First-principles data

Compound & System & Method & Result \\
\hline
gaseous Al(NEt2)3 & - & PBE0-D3(BJ) & Al-L bond length (L bound through N) 1.786 Å; IAO charge on the central Al 1.12 e; QTAIM charge on the central Al 2.43 e \\
gaseous Al(NMe3)⁺ & singlet, cation of: (trimethylamine)aluminium & ωB97X-D3(BJ) & distance between the aluminum and nitrogen atoms 2.071 Å \\
the product complex of the gas-phase protolysis Al(N(CH3)2)3 + HCOOH → Al(N(CH3)2)2(HCOO) + HN(CH3)2 & singlet & ωB97X-D3(BJ) & r_Al–N (bond cleaved in the reaction) 2.01 Å; Mayer bond order for the aluminum–nitrogen bond that undergoes cleavage in the reaction 0.61; r_H–O (bond cleaved in the reaction) 2.88 Å; Mayer bond order for the hydrogen–oxygen bond that undergoes cleavage in the reaction 0.00; aluminum–oxygen distance for the bond that the reaction forms 1.81 Å; bond order (Mayer) of the Al–O bond formed on going from reactants to products 0.87 \\